First-principles data

| crystal | space group | case | method | remark | (ρλ)_c [10⁻¹⁶ Ω m²] |
|---|---|---|---|---|---|
| tetragonal ZrInSi2 | P4/mmm | - | r2SCAN | - | 8.488 |
| tetragonal Y2AuIn | P4/mmm | - | r2SCAN | - | 13.29 |
| tetragonal ScZr4Cu | P4/mmm | - | r2SCAN | - | 35.37 |
| trigonal YGa2Ge2 | P-3m1 | - | PBEsol | doubtful | 35.86 |
| tetragonal CaZn3Al | I4mm | same cell size and shape as SrZn3Al | r2SCAN | - | 10.95 |
| tetragonal Y3IrZn2 | P4/mmm | - | r2SCAN | - | 22.92 |
| tetragonal ZrWGe2Si2 | P4mm | - | r2SCAN | - | 29.00 |
| TiPtZn | P4mm | - | r2SCAN | - | 16.13 |
| tetragonal La2InSi | P4/mmm | same cell size and shape as La2InGa | r2SCAN | - | 19.72 |
| infinite-layer SrCuO2 | P4/mmm | - | PBEsol | - | 2026 |
| tetragonal LaZnSi | P4/nmm | - | r2SCAN | - | 32.08 |
| trigonal CaIn2Sn2 | P-3m1 | same cell size and shape as CaIn2Ge2 | r2SCAN | - | 88.21 |
| tetragonal BaPtSn3 | I4mm | - | r2SCAN | - | 26.30 |
| hexagonal Zr2PtPdGa2 | P-6m2 | - | PBEsol | - | 4.772 |
| Y2S | P63mc | on the lattice of Sc2S | PBEsol | - | 45.96 |
| Ru5Al | P-6m2 | - | r2SCAN | - | 23.75 |
| AlB2-type TaB2 | P6/mmm | - | GAM | - | 5.170 |
| AlSc3Ru2 | P4/mmm | on the lattice of MgSc3Ru2 | PBEsol | - | 12.67 |
| Ti2VC2 | R-3m | - | PBEsol | - | 13.66 |
| hexagonal Ag5In | P-6m2 | - | r2SCAN | - | 11.85 |
| Zr4HfRu | P4/mmm | - | r2SCAN | - | 32.57 |
| tetragonal Y3PtZn2 | P4/mmm | - | r2SCAN | - | 19.55 |
| tetragonal SrMg2InZn | I4mm | - | r2SCAN | - | 11.85 |
| rhombohedral ScNbC2 | R-3m | - | r2SCAN | - | 29.76 |